First-principles data

r²SCAN+rVV10 gives a shorted capacitor of wurtzite Al0.67Sc0.33N (0001) between Pd(001) electrodes (8 cation planes thick, ordered alloy with zigzag chains of the rarer cation, fcc Pd strained to fit the film, abrupt single-domain model, at the interface that the polarization points toward) (remark: not checked against measurements; the electrode is strained by up to 6.7%; an electrode reconstructed) a number of contacts per unit area between film Sc and electrode Pd atoms of 15.7 per nm², a min. contact length (film Sc to electrode Pd) of 2.61 Å and an average Sc(film)–Pd(electrode) contact distance of 3.02 Å.